* monoclinic Zn6Fe6Hf (C2/m), neutral missing Zn atom (site 3 of 3), pure-element reservoirs, 26-atom supercell: DFT (PBEsol) (remark: doubtful: it relaxed to a cell whose proportions differ from the given one's by over 8%) defect formation enthalpy ΔHf 1.78 eV
* tetragonal Pd6PtCr (P4/mmm), neutral Pt-on-Pd antisite defect (site 1 of 2), 32-atom supercell: DFT (PBEsol) mean density of states in a window of roughly ±0.4 eV centred on EF 1.351 states/eV per atom, spin polarization around the Fermi energy 29.90 %, maximum site-projected spin moment 2.657 μ_B
* monoclinic Ni4W3NbGe4 (Pm): DFT-LDA (remark: doubtful: it includes the strain energy of another functional's geometry) NbNiGe–WNiGe mixing energy (Pnma endmembers as reference) -8.565 meV per atom
* trigonal Sr3Si5 (P31m), neutral missing Si atom (3-fold site), 48-atom supercell: DFT (r2SCAN) mean outward relaxation of the nearest neighbours around the defect 0.063 Å, largest displacement of a host atom 0.123 Å
* InGa2AlS6 (C2/c): DFT (PBEsol) (remark: without LO-TO splitting) highest-frequency Γ mode without LO–TO splitting 389 cm-1
* Pt3ZrTeSe7 (P3m1), neutral Te-on-Se antisite (site 6 of 7), 36-atom cell, from the pure elements: rVV10 defect formation enthalpy ΔHf 0.73 eV
* tetragonal strontium titanium trioxide (I4/mcm), Sr-site Zr, 1/8 substitution: DFT (r2SCAN) (remark: doubtful) ΔE_sub 2.40 eV
* trigonal Ga3CuSc2 (P3m1): PET-OMAD-S (machine-learned potential) c44 71.49 GPa, Hill-averaged Poisson ratio 0.212, polycrystalline longitudinal elastic wave velocity vl 5.355 km s⁻¹, isotropic aggregate VS 3.236 km s⁻¹, elastic Debye temperature θD 416.4 K
* tetragonal Be2SrPAs (I4mm): SevenNet-l3i5 (machine-learned potential) bulk modulus B0 59 GPa
* ZnInAlO4 (Cmcm): DD-r2SCANH computed largest energy gap near the Fermi level 4.706 eV, computed HOMO-LUMO energy gap ΔEHL 4.706 eV
* Ta4Mo3 (R3m), (11-20) surface, 11.3 Å film: hybrid DFT (HSE06) mean density of states in a window of roughly ±0.2 eV centred on EF 0.678 states/eV per atom
* orthorhombic anhydrous magnesium sulfate (MgSO4) (Pmn2_1), neutral missing O atom (site 2 of 3), 24-atom supercell: hybrid DFT (HSE06) computed largest energy gap near the Fermi level 7.244 eV, computed HOMO-LUMO energy gap ΔEHL 7.244 eV